Formula, Space group, System, Functional, Remark, Result
indium gallium aluminum phosphide In2GaAl2P5, "R3m, rhombohedral", -, PET-MAD-S 1.6 (machine-learned potential), -, elastic constant C44 34.45 GPa
iron nickel boride Fe3Ni20B6, "Fm-3m, cubic", "Zn_Ni (3-fold site), 1 of 20 replaced", PBE, "doubtful: the average over energy may be far from the value at the Fermi level itself, and can even change the other way", density of states within about 0.4 eV of the Fermi level 0.772 states/eV per atom; spin polarisation near the Fermi level -25.66 %
gold cobalt arsenide AuCoAs2, "P-3m1, trigonal", "(10-10)-oriented surface, 13.3 Å thick layer", LDA, doubtful: it includes the strain energy of another functional's geometry, surface energy 0.81 J/m²
MgHgZn4O6, Cm, -, SevenNet-l3i5 (machine-learned potential), -, bulk modulus 115 GPa
magnesium cadmium tin oxide MgCdSn2O6, "R3, rhombohedral", "neutral v_Mg, 40-atom host supercell", PBEsol, -, net spin moment of the cell 2 μB; largest spin moment on one atom 0.137 μB
vanadium niobium oxide VNbO4, "Imm2, orthorhombic", -, PBEsol, -, net moment 0.33 μB per atom
tetragonal yttrium oxide fluoride (100), -, 3.8 Å thick layer, PBEsol, -, surface energy 0.89 J/m²
Zn6SSe5, "P3m1, trigonal", -, PBEsol, -, lattice constant a 3.943 Å; lattice constant c 19.45 Å